First-principles data

crystal  symmetry  theory  formation energy [eV per atom]
LiBeN  P2_13  r²SCAN  -1.0